ordered Mg0.5Hg0.5I, (11-20) surface slab, about 8 Å thick (on the ordered crystal's own axes), with Br for the outermost I / rVV10 / CBM depth below vacuum 3.31 eV
Mn2Ag2AlS6 (C2/m), (110) surface, 9.7 Å film / r2SCAN / CBM depth below vacuum 5.50 eV
In2Sb4Se4Te5 (Cm), two-dimensional crystal, 1 layer / MGGAC / CBM depth below vacuum 4.75 eV
Li2AgAsS4 (I-42m), (100) surface, 5.5 Å film / r2SCAN+rVV10 / CBM depth below vacuum 3.86 eV